Computed values

Y5Ru4Ni (space group P4/mmm), (101) surface, 13.2 Å film; vdW-DF3-opt2; density of states within about 0.2 eV of the Fermi level 0.720 states/eV per atom
1T-hafnium(IV) telluride (space group P-3m1), aluminum replacing hafnium, sublattice concentration 1/9; rVV10; substitution energy 1.8 eV